Computed values

Sr₄Ca₁₁MgO₁₆(112) surface [No. 139] by DFT-r2SCAN -> surface energy γ 1.57 J/m2